Simulation summary

Task: estimate the PBEsol result for KOCN (space group Pnma).
Answer: crystallographic density Dx 1.72 g/cm³

Q: What does r2SCAN give for Be2W (space group Fd-3m, no. 227)?
A: The crystallographic density Dx is 10.76 g/cm³, the energy above the convex hull of competing phases is -101 meV/atom, the cohesive energy is 5.51 eV atom⁻¹ and the N(EF) is 0.10 per eV per atom.
Measurements on Be2W (P63/mmc) find a density of 10.744 g/cm³ (X-ray density).

Q: What does r2SCAN give for Zn4P5I (space group I-4)?
A: The crystallographic density Dx is 4.33 g/cm³, the energy above the convex hull of competing phases is 51 meV/atom and the cohesive energy is 2.74 eV atom⁻¹.

Q: What does r2SCAN+rVV10 give for MoSi2P2Te2 (space group P-6m2)?
A: The crystallographic density Dx is 4.90 g/cm³, the energy above the convex hull of competing phases is 72 meV/atom and the cohesive energy is 4.19 eV atom⁻¹.

Q: What does r2SCAN give for sodium hydroxide (NaOH) (space group Pbcm, no. 57)?
A: The crystallographic density Dx is 2.34 g/cm³, the energy above the convex hull of competing phases is -135 meV/atom and the cohesive energy is 3.52 eV atom⁻¹.
Experimentally, NaOH (Cmcm) has a density of 2.03 g/cm³ and a cohesive energy of 999.75 kJ/mol (enthalpy of atomisation at 298.15 K).

Task: estimate the r2SCAN result for ZnTiHf (space group I4mm, no. 107).
Answer: crystallographic density Dx 9.07 g/cm³, energy above the convex hull of competing phases 15 meV/atom, cohesive energy 4.35 eV atom⁻¹ and N(EF) 0.82 per eV per atom

Q: What does PBEsol give for Sr3Ra (space group Pm-3m, no. 221)?
A: The crystallographic density Dx is 3.65 g/cm³ and the N(EF) is 1.00 per eV per atom.

Q: What does r2SCAN give for Heusler InFeCo2 (space group Fm-3m, no. 225)?
A: The crystallographic density Dx is 9.14 g/cm³, the energy above the convex hull of competing phases is 150 meV/atom, the cohesive energy is 4.09 eV atom⁻¹ and the N(EF) is 0.60 per eV per atom.

Q: What does rev-vdW-DF2 give for ordered TlI0.5Br0.5 (space group Pmma, no. 51)?
A: The crystallographic density Dx is 6.99 g/cm³.

Q: What does r2SCAN give for KAlSi (space group Cmcm)?
A: The crystallographic density Dx is 1.78 g/cm³, the energy above the convex hull of competing phases is 28 meV/atom, the cohesive energy is 3.16 eV atom⁻¹ and the N(EF) is 0.15 per eV per atom.

Task: estimate the rev-vdW-DF2 result for thorium diselenide (ThSe2) (space group P4/n, no. 85).
Answer: crystallographic density Dx 8.01 g/cm³ and energy above the convex hull of competing phases 11 meV/atom
In the lab, ThSe2 (Pnma) shows a density of 8.5 g/cm³.

Q: What does r2SCAN give for Bi3PdZr5 (space group P63/mcm, no. 193)?
A: The crystallographic density Dx is 9.84 g/cm³, the energy above the convex hull of competing phases is -32 meV/atom, the cohesive energy is 4.93 eV atom⁻¹ and the N(EF) is 0.62 per eV per atom.

Q: What does r2SCAN+rVV10 give for RbCl5 (space group Cm, no. 8)?
A: The crystallographic density Dx is 2.41 g/cm³, the energy above the convex hull of competing phases is 54 meV/atom and the cohesive energy is 2.11 eV atom⁻¹.

Task: estimate the r2SCAN result for LaSbO3 (space group I4mm, no. 107).
Answer: crystallographic density Dx 6.16 g/cm³

Task: estimate the r2SCAN result for AgPt2H (space group P3m1, no. 156).
Answer: crystallographic density Dx 16.10 g/cm³, energy above the convex hull of competing phases 62 meV/atom, cohesive energy 4.12 eV atom⁻¹ and N(EF) 0.34 per eV per atom

Q: What does PBEsol give for Li2TiP2 (space group P-3m1)?
A: The crystallographic density Dx is 2.74 g/cm³ and the N(EF) is 0.19 per eV per atom.